DFT results

At the SevenNet-0 (machine-learned potential) level, Co$_{3}$NiCu (#160) (uniaxial [0001] strain of -1.6%) shows a volume per atom of 11.0 Å^3/atom.
According to Tersoff (force field), zinc blende Si$_{0.5}$Ge$_{0.5}$ (#216) ((001) biaxial strain, ε = +1%) has a lowest Γ-point phonon frequency excluding acoustic modes (imaginary reported as negative) of 436.8 cm-1.
According to MS2, CuGaSSe (Pmm2) (remark: doubtful: the gap is so narrow that the bands may be inverted) has a hole effective mass (harmonic mean over directions) of 0.158 mₑ.
At the CHGNet 0.3.0 (machine-learned potential) level, NaScHf$_{2}$O$_{6}$ (#121) shows a volume per atom of 12.5 Å^3/atom.
According to r2SCAN, cubic double perovskite ScBa$_{2}$TaO$_{6}$ (P4/mmm ordering, 100% unlike pairs) has a formation energy from the elements of -3.54 eV per atom.
According to HSE06@PBE, cristobalite-type boron arsenate ((110) biaxial strain, ε = +1.5%) has a calculated bandgap energy of 6.46 eV.
At the PBE+U level, La$_{3}$Mn$_{5}$TiO$_{14}$ (#150) shows a cell length a of 8.278 angstrom and a c-axis length of 5.365 angstrom.
According to rSCAN, an atomically thin sheet of SnSb$_{2}$S$_{2}$Te$_{2}$ (in-plane ε$_{xx}$ = ε$_{yy}$ = +1%) (remark: doubtful: the k-points may have missed a band edge, or a crossing of bands) has a VBM depth below vacuum of 5.42 eV.
According to LDA, hexagonal YAlO3 (P63/mmc) has a calculated bandgap energy of 3.57 eV.
According to r2SCAN, a sheet of NiO has a work function Φ of 4.85 eV.
At the PBE level, Cu$_{4}$CoNiSn$_{2}$ (#38) shows a cell length a of 4.323 angstrom, a lattice parameter b of 5.347 angstrom, a c-axis length of 9.593 angstrom, a mass per unit volume of 9.123 g/cm^3, a mean nearest-neighbor separation of 2.579 angstrom and a smallest first-neighbour distance of copper of 2.525 angstrom.
At the PBE level, NiGeC (#216) shows a volume per atom of 12.0 Å^3/atom.